First-principles data

r²SCAN+U gives monoclinic Ge2O6VZn (space group #14) a minimum germanium–oxygen bond distance d_min of 1.72 Å, a minimum zinc–oxygen bond distance d_min of 1.96 Å and a minimum vanadium–oxygen bond distance d_min of 2.10 Å.
r²SCAN + spin-orbit coupling predicts that monoclinic lithium titanium sulfide (Li2TiS3) (space group #12) has an energy separation of the spin-split valence bands of 0.00 meV, a valence-band linear Rashba/Dresselhaus spin-splitting coefficient of 0.00 eV Å, a spin-orbit-induced spin splitting in the conduction band of 0.00 meV and a conduction-band spin-splitting constant α of 0.00 eV Å.
r²SCAN+rVV10 gives CsKSiSe2S (space group C2/m) a size of the K NMR quadrupolar coupling C_Q of 1.20 MHz, a highest zero-field quadrupole resonance frequency of the K nuclei of 0.617 MHz, an electric field gradient V_zz at Si of -2.89 ×10²¹ V/m², a (V_xx − V_yy)/V_zz at the Si site of 0.84, an electric field gradient V_zz at S of -12.1 ×10²¹ V/m² and a (V_xx − V_yy)/V_zz at the S site of 0.58.
r²SCAN + spin-orbit coupling predicts that anticotunnite lithium sulphide has an energy separation of the spin-split valence bands of 0.00 meV, a valence-band linear Rashba/Dresselhaus spin-splitting coefficient of 0.00 eV Å, a spin-orbit-induced spin splitting in the conduction band of 0.00 meV and a conduction-band spin-splitting constant α of 0.00 eV Å.